First-principles data

- Nb4N5(110) surface (space group I4/m), 4.8 Å thin film: LDA calculated band gap 0.00 eV
- MgRh6Si4 (space group P-6m2): r2SCAN lattice constant a 6.993 Å, lattice constant c 3.642 Å
- fergusonite YNbO4 (space group C2/c), Ge_O (4-fold site), 1 out of 16: r2SCAN0 calculated widest gap near the Fermi level 2.470 eV, calculated gap between filled and empty levels 2.234 eV [experiment: undoped YNbO4 (C2/c): band gap 4.1 eV]
- NbW3S6Se2 (space group P-6m2), neutral Se_W (site 2 of 2), 36-site supercell: rVV10 density of states within about 0.4 eV of the Fermi level 0.309 states/eV per atom
- TiRu3P2(010) surface (space group Pmc2_1), 20.4 Å thin film: rMS-RPBEl (remark: doubtful: it includes the strain energy of another functional's geometry) surface energy 2.30 J/m²
- Cu8TiPt2 (space group Cm): r2SCAN density of states within about 0.4 eV of the Fermi level 0.421 states/eV per atom, energy of mixing from Cu8Ti3 and Cu8Pt3 in the C2/m structure -44.28 meV/atom
- LaAg5 (space group F-43m), neutral V_La, supercell of 24 atoms, under lanthanum-rich conditions: HSE06 (remark: doubtful: it includes the strain energy of another functional's geometry) defect formation energy 3.02 eV
- HgZn5S3Se3 (space group Pmm2), neutral Hg-on-S antisite (site 3 of 3), 24-atom cell, from the pure elements: HSE06 (remark: doubtful: it includes the strain energy of another functional's geometry) defect formation energy 3.09 eV
- In6GaSb7 (space group P1), neutral Sb_In (site 6 of 6), supercell size: 28 atoms, reference: pure elements: LDA (remark: doubtful: it includes the strain energy of another functional's geometry) defect formation energy 1.36 eV
- MgTi4O8 (space group I-4m2), neutral Ti interstitial, 26-atom cell: PBEsol (remark: doubtful: the average over energy may be far from the value at the Fermi level itself, and can even change the other way) density of states within about 0.4 eV of the Fermi level 0.404 states/eV per atom
- VRuCoGa (space group P4mm), neutral vanadium-on-ruthenium antisite, 32-site supercell: PBEsol density of states within about 0.4 eV of the Fermi level 0.852 states/eV per atom, net spin moment of the cell 0.050 μB, largest spin moment on one atom 0.530 μB
- MgRuO4, (001) film, about 8 Å thick ({101} on the underlying tetragonal axes), with S for the outermost O: HSE06 (remark: doubtful: the cells may be in different spin or electronic states, so their differences needn't come from the stated change) net moment 0.33 μB per atom
- BaIrRhCu (space group R3m): BEEF-vdW (remark: doubtful: it includes the strain energy of another functional's geometry) energy of formation -0.11 eV per atom
- antifluorite Li2S: r2SCAN calculated band gap 3.86 eV
- titanite-type CaAlSiO4F, Ni_Al, 1 out of 6: PBEsol net spin moment of the cell 1 μB, largest spin moment on one atom 0.849 μB
- SrNi4O8 (space group R-3m), Pd substituting for Ni (site 1 of 2), 1 in 8: r2SCAN lattice constant a 5.734 Å, lattice constant c 17.73 Å, mean distance from the doped site to its 6 nearest neighbours 1.977 Å, change in volume per atom 0.741 %
- Pb2CdSSe2(100) surface (space group Imm2), 10.3 Å thin film: rVV10 work function 4.57 eV
- Fe2CoPt (space group I-4m2), neutral Fe_Pt, supercell size: 36 atoms, reference: pure elements: PET-OMat-S (machine-learned potential) defect formation energy 0.79 eV
- Cs3ReO4 (space group Imm2), As substituting for O (5-fold site), 6.25% As: HSE06 (remark: doubtful: differences from other cells or methods may come from unequal k-meshes, smearings or other settings) largest spin moment on one atom 0.394 μB
- V3Mo4 (space group I4/mmm), (100) surface, 7.6 Å film: MACE-MPA-0 (machine-learned potential) surface energy 3.35 J/m²
- PtCu2 (space group P-3m1): HSE06 calculated band gap 0.00 eV
- Ti3Ir2NiGa3 (space group P-62m): vdW-DF-cx calculated band gap 0.00 eV
- Zr2Ti2NbN5 (space group R-3m), W substituting for Nb, 1 in 4: PBEsol density of states within about 0.4 eV of the Fermi level 0.403 states/eV per atom
- MgLaCuGa2(100) surface (space group I-4m2), 8.5 Å thin film: HSE06 (remark: doubtful: it includes the strain energy of another functional's geometry) surface energy 1.14 J/m²
- V6GeSb (space group Pm-3), Si_Sb, 1 out of 4: MS-B86bl substitution energy -0.84 eV
- PdF3(10-10) surface (space group P321), 15.6 Å thin film: r2SCAN+SOC (remark: doubtful: it includes the strain energy of another functional's geometry) surface energy 0.39 J/m²
- TaZn8 (space group I4/mmm), (100) surface, 12.3 Å film: r2SCAN+SOC work function 4.27 eV
- Ru3PtNi3Ge4 (space group P3m1), neutral Pt_Ni (site 2 of 3), 33-site supercell: r2SCAN mean outward shift of the defect site's first shell of neighbours 0.083 Å, largest shift of a host atom 0.158 Å
- Y4SbBi3 (space group P2/c): HSE06 bulk modulus 60 GPa
- SnSi2Ge3 (space group C2/m), (110) surface, 7.9 Å film, hydrogen-capped: HSE06 (remark: doubtful: it includes the strain energy of another functional's geometry) surface energy relative to the bulk and H2 molecules 0.208 J/m²
- Pd3Ge4 (space group R-3m), Zn substituting for Pd (next to 7 Ge and 1 Pd), 1 in 12: r2SCAN+rVV10 density of states within about 0.4 eV of the Fermi level 0.366 states/eV per atom
- Mg2Cd3S3Te2 (space group Cm), Bi_S (site 2 of 3), 1 out of 9: LDA (remark: doubtful: it includes the strain energy of another functional's geometry) substitution energy 2.48 eV